Calculated properties

Calculations on a free-standing 2.95 nm thick (001) film of NbAs (space group #109) (asymmetric slab of 20 atomic layers, ordered O adlayer (8.3 atoms/nm²) on the Nb-terminated top surface, 300 K, transport along the lower-conductivity in-plane <100> direction) with r2SCAN meta-GGA (remark: not checked against measurements; for the clean film: magnetic here, unlike the bulk, perhaps spuriously) yield a G_bal/G_bal,clean along the same crystal direction of 0.965. Calculations on Pt substituted at the Mo position in non-crystalline Mo2C (site-averaged) with r2SCAN meta-GGA (remark: a learned potential made the glass) yield a q_Bader(Pt) of -0.89 e, a Bader volume of Pt of 18.1 Å^3, a magnetic moment on Pt of 0 μB and a nearest-neighbor distance of Pt of 2.23 Å. With PBEsol on r2SCAN geometries, we obtain for an extra Ge atom in amorphous SiO2 with one OH group per six Si (EF halfway between the valence and conduction band edges) (remark: not checked against measurements; the glass is a bond-switching model; no lower charge was tried) a most stable charge state of 0.00 e. With a mean-field microkinetic model on RPBE//rev-vdW-DF2 (worse than guessing on published processes), we obtain for thermal ALD of rhodium on the (100) surface of rhodium by sequential exposure to [Rh(η5-C5H4Et)(η4-1,3-cyclohexadiene)] and O2 (doses: 10 Pa for 2 s then 100 Pa for 10 s, with 5 s purges, chd: 1,3-cyclohexadiene) (remark: this model missed its lab check; the model has no sink for the precursor's carbon, so any that stays limits growth; saturation is unsure, as dense layers rebuild the surface; etching; that may be false, as this functional puts deposition too far uphill; the outcome rests on a by-product's vapour pressure, which is very unsure; etching may be this functional's error) a net areal density of Rh atoms added per cycle at 400 °C of -2.2 atoms/nm². Calculations on one adsorbed Al atom on the bare (100) surface of ZrN with RPBE (remark: the same calculation in r2SCAN+rVV10 missed its lab check on metal adatoms; the program warned about an electronic state) yield an adatom adsorption energy E_ads (gas-phase atom as zero, negative if bound) of -2.688 eV. With PBE0-D3(BJ)//ωB97X-D3(BJ), we obtain for an intermediate in the gas-phase oxidative addition of SiHCl3 to Pt(CH3)2 to give PtH(SiCl3)(CH3)2 (on the singlet surface, new bonds made with the old ones still present) (remark: not checked against measurements) a 298 K enthalpy referenced to the isolated reactants of -107.5 kJ/mol. Calculations on a Ga atom (neighbours O at 1.82, 1.84 and 1.90 Å; H at 1.57 Å; nearest metal In at 3.04 Å; 1.57 Å from the defect) at an O vacancy holding one H (charge +1; as H on metal; the missing O was bonded to 2 In and 2 Ga; nearest metals In at 1.9 Å, Ga at 2.0 Å, In at 2.1 Å, Ga at 2.9 Å and Ga at 3.6 Å) in amorphous oxide of In and Ga in the atomic ratio 2:1 with r2SCAN ΔSCF (remark: not checked against measurements; a learned potential made the glass; includes a lasting rearrangement of the glass; without the cell's charged background, about 0.2 eV higher per unit of positive charge) yield a Ga 2p core-level binding energy shift relative to the Ga average in the defect-free film of -0.09 eV. With transition-state theory on HSE06-D3(BJ)//r2SCAN+rVV10, we obtain for the reaction Si-H* + AlMe2Cl → Si-Me* + AlHMeCl (ligand's swap with surface hydrogen) on Si(100)-2×1 slab with the dangling bond of every dimer atom saturated by one H (cell area 1.18 nm²) (remark: not checked against measurements) a base-10 logarithm of the forward reaction rate constant (s⁻¹) from the adsorbed complex at 300 °C of 1.6 and a base-10 logarithm of the forward reaction rate constant (s⁻¹) from the adsorbed complex at 400 °C of 3.0. With r2SCAN on r2SCAN+rVV10 geometries, we obtain for an O atom (bonded to C; O-C 1.14 Å) of intact adsorbed Mo(CO)6 on adsorbate-free hexagonal La2O3(0001) (adsorbate coverage of 0.83 per nm²) (remark: a bond of the surface opens) an O Bader charge (ground state) of -1.13 e. Calculations on one impact of a neutral 5 eV F atom on clean W(110) (perpendicular impact on a slab at 0 K, lateral offsets of 0.87 Å from an uppermost W and 0.84 Å from W lying 2.1 Å below the top, depth positive below the highest host atom) with r2SCAN molecular dynamics (remark: one trajectory, not a mean) yield an instantaneous slab kinetic energy (t = 39 fs) of 1.59 eV, an instantaneous slab kinetic energy (t = 46 fs) of 1.42 eV, an instantaneous slab kinetic energy (t = 75.8 fs) of 0.50 eV, an instantaneous slab kinetic energy (t = 106.2 fs) of 0.87 eV, an instantaneous slab kinetic energy (t = 138.7 fs) of 1.90 eV and an instantaneous slab kinetic energy (t = 177.8 fs) of 1.49 eV. With harmonic transition-state theory on r2SCAN+rVV10//rev-vdW-DF2, we obtain for bond scission in Co(CO)3(NO)* to give Co(CO)3* and NO* on Si-terminated CoSi2(111) with a pre-existing H adlayer of 8.1 atoms per nm² (supercell area of 1.12 nm²) (remark: the same calculation in rev-vdW-DF2 missed its lab check on clean surfaces' barriers; counts from the reactant's rearranged layer; the top may be too high, as its layer is in a higher form than the reactant's; any barrier to entering the layer is left out; DFT didn't follow the whole path; may be too fast, as any rise to the separated fragments isn't counted) a base-10 logarithm of the reaction probability per incident gas molecule at 300 °C, if not blocked by the layer of -2.7. Calculations on the aqueous oxidation of the Si-Si bond of SiF3-SiH2CH3 (a cluster model of carbon-doped silicon) by H2O2 (3 extra explicit H2O, [etchant] = 1 M, multistep oxidation pathway) with LC-ωPBE-D3(BJ)/SMD//B3LYP-D4 (remark: this method missed its lab check) yield a relative Gibbs energy of the pre-reactive complex (25 °C, separated reactants as zero) of 32.2 kJ/mol, a Gibbs free energy change for forming the intermediate adduct from the separated reactants at 25 °C of 38.8 kJ/mol, a G(TS2) − G(separated reactants) for Si–O bond making, Si–Si and O–O bond breaking and H transfer at 25 °C of 86.9 kJ/mol and a Gibbs free energy of the product complex relative to the separated reactants at 25 °C of -525.9 kJ/mol. With r2SCAN+rVV10, we obtain for the reaction Ta-N + H2S → Ta-SH + H-N of one molecule with one Ta-N bond in a-Ta3N5 (at one 2.09 Å bond picked as typical, with the attacked Ta bonded to 5 N, and the leaving N to 4 Ta at angles of 97°, 99° and 148° to the bond, with the molecule beside it, before it reacts) (remark: a learned potential made the glass; other bonds change too) a Bader charge on Ta at the site of attack of 2.51 e, a Bader charge on the leaving N atom of -1.58 e, a Bader charge of the sulfur from the molecule of 0.05 e and a Bader charge of the transferred hydrogen of -0.05 e. With DD-PBE0 on HSE06 geometries, we obtain for F at the O position neighboring Hf at the Zr position in monoclinic ZrO2 (charge 0, spin 1/2, on the O site with 3 Zr at a mean 2.09 Å, about C1 symmetry, nucleus: Zr with 6 O at 2.12 to 2.26 Å and 1 F at 2.23 Å, with the most spin) (remark: hardly checked against measurements for such a metal; much of the isotropic part may be the PAW potential's error; the isotropic part is numerically unsure by about 3 MHz; the orbital term is left out, and may be large; the isotropic part lacks core polarization) an isotropic component of the ⁹¹Zr hyperfine tensor of 82.5 MHz. Calculations on SiHI2(ads) on the mixed Sc–Si termination of ScSi(010) (unit cell edges c < a < b) with rev-vdW-DF2 (remark: some starts fell apart, so it may be short-lived) yield a shortest I-Sc distance (adsorbate I, surface Sc) of 2.95 Å, a shortest Si-Sc distance (adsorbate Si, surface Sc) of 2.73 Å, a d_max(I-Si) within the adsorbate of 2.84 Å and a Si–H bond distance in the adsorbate of 1.52 Å. Calculations on a gain peak (mostly the twist of CH2 bonded to two C; the higher in wavenumber of 2 such) in the infrared difference spectrum (after less before, reacting groups only, field normal to the surface, 20 cm-1 line width) of the step Ru(chd)(CO)3 → Ru(chd)(CO)2* + CO (chd = 1,3-cyclohexadiene) on surface-hydroxylated α-Al2O3(0001) with bridge-bonded OH at an areal density of 15.3 nm⁻² (1.4 nm² surface cell) with r2SCAN+rVV10 (remark: such values missed their lab check in r2SCAN+rVV10; the product may have lower forms) yield a harmonic vibrational wavenumber ν̃ of 1272 cm⁻¹.